First-principles data

| formula | symmetry | system | method | ρλ along the c-axis [10⁻¹⁶ Ω m²] |
|---|---|---|---|---|
| Cu₂PtIn | I4/mmm | on the lattice of Rh2PtIn | r2SCAN meta-GGA | 7.918 |
| TaNi2Si2 | I4/mmm | - | r2SCAN meta-GGA | 11.90 |
| BaSrPdMg | R3m | - | r2SCAN meta-GGA | 31.29 |
| NbAsP | P4/nmm | on the lattice of HfAsP | DFT (PBEsol) | 24.29 |
| CaIrGa3 | I4mm | - | r2SCAN meta-GGA | 13.89 |
| BaZnSnSi₂ | I-4m2 | on the lattice of BaZnAlSi2 | DFT (PBEsol) | 8.715 |
| AgLaZnIn₂ | I4mm | on the lattice of MgLaZnIn2 | DFT (PBEsol) | 17.07 |
| TaZnSi₂ | P4/mmm | on the lattice of TaZnAl2 | r2SCAN meta-GGA | 6.458 |